r2SCAN meta-GGA gives the Cu vacancy on Al-terminated C2/m CuAl(11-1) (topmost atoms moved to the most stable positions found in the ideal cut's cell, axes with β = 125°) (remark: not checked against measurements; a lower path may exist; another, rearranged cut of this plane is lower; this form of the face wouldn't be stable in equilibrium) a hop-rate prefactor across [1-10] (Vineyard, harmonic approximation) of 46 THz and an imaginary frequency of the transition state across [1-10] (absolute value) of 1.5 THz.
ωB97M-V/SMD//B3LYP-D4 predicts that aqueous-phase Al–O bond scission by HF + H3O⁺ in the Al2O3 model cluster AlF2(H2O)-OAl(OH)2(H2O) (explicit solvation by 3 extra waters, 1 molar etchant in preassociated form, bond from metal to entering group formed first) (remark: this method missed its lab check; the metal has fewer neighbors than in many solids, so may react far more easily than its film; the metal may hold too few waters; ωB97M-V's barriers on metals are below measured ones; forms with a further bridge, which can be much lower, were left out) has a gas-phase electronic energy component of the Gibbs free energy of activation at 25 °C of 83.8 kJ/mol, a ΔΔG‡_solv (continuum model, 25 °C) of -57.4 kJ/mol, a vibrational zero-point term in the activation Gibbs energy at T = 25 °C of 6.3 kJ/mol, a thermal contribution to the activation enthalpy (excluding zero-point energy) at 25 °C of -3.6 kJ/mol and an entropic contribution (−TΔS‡) to the Gibbs free energy of activation at 25 °C of 8.4 kJ/mol.
optB88-vdW//rev-vdW-DF2 gives the reaction 3 IrCp(CO)2(g) + 5/2 SiH2Cl2(g) → Ir3Si(s) + 3 CpH(g) + 3/2 SiCl2(g) + 6 CO(g) + 2 HCl(g) (remark: this method missed its lab check, putting depositions too far uphill) an electronic energy change of the reaction, ΔE of 5.63 eV, a Gibbs free energy change at 200 °C for gaseous reactants and products each at 1 bar of 0.55 eV, a Gibbs free energy change at 300 °C for gaseous reactants and products each at 1 bar of -0.44 eV and a Gibbs free energy change at 400 °C for gaseous reactants and products each at 1 bar of -1.41 eV.
HSE06 on r2SCAN geometries gives an O atom (bonded to 3 In and 1 Zn; 3.59 Å from the defect) at interstitial H (charge +1; as a hydroxyl; nearest metals In at 2.4 Å, In at 2.5 Å, In at 2.6 Å, In at 2.8 Å and In at 3.3 Å) in amorphous In-Zn oxide (In:Zn = 5:1) (remark: such values missed their lab check; a learned potential made the glass) a ¹⁷O NMR quadrupolar coupling parameter C_Q of 1.92 MHz.
r2SCAN meta-GGA gives P-for-Al substitution at the coincidence-site-lattice interface of Al3Sc(111) with O-terminated α-quartz SiO2(0001) (on the most loosely packed Al site, 0.87 nm²/solute, 3:4 matched surface cells, rotated 30°, SiO2 strained by 1.7%/1.7%) (remark: not checked against measurements; an idealized interface, with no sites tried inside the SiO2; the partner has distorted; a lower structure may exist; the solute relaxes over 1 Å off that site) a segregation energy relative to a substitutional site in bulk Al3Sc (negative = favorable segregation) of -1.16 eV.
DFT (PBEsol) gives LuNi2Ge2 in I4/mmm (remark: not checked against measurements) a Sharvin conductance per unit area through the (001) plane of 0.804 ×10¹⁵ S/m², a Sharvin conductance per unit area through the (100) plane of 0.650 ×10¹⁵ S/m², a Sharvin conductance per unit area through the (110) plane of 0.629 ×10¹⁵ S/m², a Sharvin conductance per unit area through the (101) plane of 0.698 ×10¹⁵ S/m², a Sharvin conductance per unit area through the (111) plane of 0.658 ×10¹⁵ S/m² and an orientation-averaged ballistic conductance per unit area of 0.718 ×10¹⁵ S/m².
LAK + Boltzmann transport gives Al-terminated θ-CuAl2(101) with a flat, clean surface (cut leaving the top layer 1.19 Å over a (Al) layer, smallest surface repeat unit) (remark: the same calculation in r2SCAN missed its lab check on pure metals) a diffusivity of surface scattering, 1 - p (0 if perfectly specular) of 0.953, a direction-averaged (ρ − ρ_bulk)·d per surface of a thick film of 14.56 μΩ cm nm, a one surface's contribution to (ρ − ρ0)d in a thick film with current along [010] of 16.10 μΩ cm nm, a one surface's contribution to (ρ − ρ0)d in a thick film with current along [10-1] of 13.02 μΩ cm nm, a diffuse fraction (1 − p) for the unrelaxed atomic positions, 0 for mirror-like reflection of 0.997 and a thickness-normalized surface resistivity contribution, Δρ·t per surface, thick film, hypothetical perfectly diffuse surface of 15.29 μΩ cm nm.
scalar-relativistic LDA gives an isolated pair of neutral N and Hg atoms (lowest electronic state found, relative to the separate atoms) (remark: not checked against measurements) a two-body interaction energy at 0.2 Å separation of 8784.9 eV, a two-body interaction energy at 0.25 Å separation of 5442.4 eV, a two-body interaction energy at 0.3 Å separation of 3545.2 eV, a two-body interaction energy at 0.35 Å separation of 2383.9 eV, a two-body interaction energy at 0.4 Å separation of 1662.1 eV and a two-body interaction energy at 0.45 Å separation of 1195.7 eV.